Simulation summary

Q: What does DFT (r2SCAN) give for KCsSe3 [Cmc21, no. 36]?
A: The mean electron mass is 0.56 electron masses.

Q: What does GLLB-SC give for GaInSe2 [Cm, no. 8]?
A: The mean electron mass is 0.12 electron masses.

Q: What does PBEsol+D3(BJ) give for K2AlInTe4 [I-42m]?
A: The mean electron mass is 0.28 electron masses.

Q: What does mBJ give for ScIn5Y2N8 [Pm]?
A: The mean electron mass is 0.20 electron masses.